Formula  Case  Theory  Shortest Cu-Cu distance within the cluster [Å]  Shortest distance to a surface Si atom [Å]  Net Hirshfeld spin moment on the cluster [μB]  Adhesion energy against the free cluster frozen in this shape (positive if bound) [eV]
a 5-atom Cu cluster on bare Si(100), with buckled dimers (p(2×2))  lowest flat-lying form  r²SCAN+rVV10  2.38  2.28  0.0  10.47